{"formula": "H interstitial in amorphous InGaZnO4 (cooling rate 3 K/ps)", "case": "mean over O sites bonded to 3 In + 1 Ga", "xc": "r²SCAN", "remark": "a learned potential made the glass; not checked against measurements", "ΔE_site relative to the average oxygen site (charge +1) [eV]": 0.30}